Simulation summary

Cd4Te3Se (space group P-43m); r2SCAN (remark: signs depend on the cell's orientation); second harmonic generation (SHG) coefficient d$_{14}$: -59.8 pm/V
Sr2ZnAsP (space group Cmc21); r2SCAN (remark: signs depend on the cell's orientation); second harmonic generation (SHG) coefficient d$_{33}$: -22.8 pm/V; second harmonic generation (SHG) coefficient d$_{32}$: 8.72 pm/V; second harmonic generation (SHG) coefficient d$_{31}$: -3.66 pm/V
Cu1 S7 Sm3 Sn1 (space group P6$_3$); r2SCAN (remark: signs depend on the cell's orientation); second harmonic generation (SHG) coefficient d$_{33}$: -5.78 pm/V; second harmonic generation (SHG) coefficient d$_{31}$: -2.19 pm/V
sulvanite-type Cu3TaS4 (space group P-43m); r2SCAN (remark: signs depend on the cell's orientation); second harmonic generation (SHG) coefficient d$_{14}$: -6.70 pm/V
Zn5Se4S (space group P3m1); r2SCAN (remark: signs depend on the cell's orientation); second harmonic generation (SHG) coefficient d$_{33}$: -21.6 pm/V; second harmonic generation (SHG) coefficient d$_{31}$: 8.08 pm/V; second harmonic generation (SHG) coefficient d$_{22}$: -0.64 pm/V
Ca3In2O6 (space group Pmc21); r2SCAN (remark: signs depend on the cell's orientation); second harmonic generation (SHG) coefficient d$_{33}$: 0.78 pm/V; second harmonic generation (SHG) coefficient d$_{31}$: -0.09 pm/V; second harmonic generation (SHG) coefficient d$_{32}$: -0.09 pm/V
Ag2SiS3 (space group Cmc21); r2SCAN (remark: signs depend on the cell's orientation); second harmonic generation (SHG) coefficient d$_{32}$: -10.5 pm/V; second harmonic generation (SHG) coefficient d$_{31}$: -10.2 pm/V; second harmonic generation (SHG) coefficient d$_{33}$: 1.83 pm/V
LaHfF7 (space group P21); r2SCAN (remark: signs depend on the cell's orientation); second harmonic generation (SHG) coefficient d$_{22}$: -0.16 pm/V; second harmonic generation (SHG) coefficient d$_{16}$: 0.06 pm/V; second harmonic generation (SHG) coefficient d$_{14}$: 0.05 pm/V; second harmonic generation (SHG) coefficient d$_{23}$: 0.03 pm/V
half-Heusler FeZrTe; r2SCAN (remark: signs depend on the cell's orientation); second harmonic generation (SHG) coefficient d$_{14}$: -45.6 pm/V
Rb2HgSnTe4 (space group I-42m); r2SCAN (remark: signs depend on the cell's orientation); second harmonic generation (SHG) coefficient d$_{14}$: -86.1 pm/V
In1 Ir1 Mg1 Zr1 (space group F$\bar{4}$3m); r2SCAN (remark: signs depend on the cell's orientation); second harmonic generation (SHG) coefficient d$_{14}$: -29.7 pm/V
langasite-type La$_3$Zn$_3$SbSi$_2$O$_{14}$; r2SCAN (remark: signs depend on the cell's orientation); second harmonic generation (SHG) coefficient d$_{11}$: -2.18 pm/V